{"formula": "Ru₃CaO₁₂", "sg": "R3c", "xc": "r2SCAN", "magnitude of the Ru quadrupole coupling constant [MHz]": 90.5, "frequency of the uppermost Ru NQR line [MHz]": 25.6}
{"formula": "Ga₄RuNiY₂", "sg": "Amm2", "xc": "r2SCAN", "magnitude of the Ru quadrupole coupling constant [MHz]": 30.7, "frequency of the uppermost Ru NQR line [MHz]": 8.52}
{"formula": "Ba2RuAuN", "sg": "P4/mmm", "xc": "r2SCAN+rVV10", "magnitude of the Ru quadrupole coupling constant [MHz]": 303, "frequency of the uppermost Ru NQR line [MHz]": 90.9, "electric field gradient Vzz at N [×10²¹ V/m²]": -5.82, "EFG asymmetry parameter η at the N site": 0.00, "magnitude of the N quadrupole coupling constant [MHz]": 2.88, "frequency of the uppermost N NQR line [MHz]": 2.16}
{"formula": "Rh₂YB₂C", "sg": "I4/mmm", "xc": "r2SCAN", "magnitude of the B quadrupole coupling constant [MHz]": 1.44, "frequency of the uppermost B NQR line [MHz]": 0.722, "electric field gradient Vzz at C [×10²¹ V/m²]": -2.78, "EFG asymmetry parameter η at the C site": 0.00}
{"formula": "In₂CuSr₈", "sg": "C2/m", "xc": "r2SCAN", "magnitude of the In quadrupole coupling constant [MHz]": 153, "frequency of the uppermost In NQR line [MHz]": 24.7}
{"formula": "AlGaCoFe", "sg": "I4̄m2", "xc": "r2SCAN", "magnitude of the Al quadrupole coupling constant [MHz]": 2.98, "frequency of the uppermost Al NQR line [MHz]": 0.895}
{"formula": "Cr₄Cu₂CaBa₄F₂₈", "sg": "C2", "xc": "r2SCAN+U", "magnitude of the Cu quadrupole coupling constant [MHz]": 96.1, "frequency of the uppermost Cu NQR line [MHz]": 52.3}
{"formula": "Fe₁₂LaB₆", "sg": "R3̄m", "xc": "r2SCAN", "magnitude of the B quadrupole coupling constant [MHz]": 0.850, "frequency of the uppermost B NQR line [MHz]": 0.441}
{"formula": "TlCdO(AsO4)", "sg": "C2/c", "xc": "r2SCAN", "magnitude of the As quadrupole coupling constant [MHz]": 21.0, "frequency of the uppermost As NQR line [MHz]": 11.0}
{"formula": "Mg3TiTa3N8", "sg": "R-3m", "xc": "r2SCAN", "magnitude of the Ti quadrupole coupling constant [MHz]": 5.25, "frequency of the uppermost Ti NQR line [MHz]": 1.12, "electric field gradient Vzz at Ta [×10²¹ V/m²]": 13.5, "EFG asymmetry parameter η at the Ta site": 0.43, "magnitude of the Ta quadrupole coupling constant [MHz]": 1031, "frequency of the uppermost Ta NQR line [MHz]": 217}
{"formula": "Hf₃AsN", "sg": "Cmcm", "xc": "r2SCAN", "magnitude of the N quadrupole coupling constant [MHz]": 1.01, "frequency of the uppermost N NQR line [MHz]": 0.940}
{"formula": "Sr2MgCu4Si3", "sg": "P-4m2", "xc": "r2SCAN", "magnitude of the Mg quadrupole coupling constant [MHz]": 6.58, "frequency of the uppermost Mg NQR line [MHz]": 1.97}